DFT results

TaCrN2 (P-6m2) / GGA-PBEsol / net magnetic moment μ: 0.19 μB/atom
chromite (FeCr2O4) / DFT-LDA (remark: doubtful) / density of states within about 0.4 eV of the Fermi energy: 0.499 states/eV per atom / degree of spin polarisation around EF: 79.87 %